According to r2SCAN+U, Y2Mn2O5 (P-4m2, #115) has a net magnetic moment μ of 0.00 μB/atom.
At the r2SCAN+U level, Ca2FeTcO6 (R-3, #148) shows a ΔH_f of -2.43 eV atom⁻¹.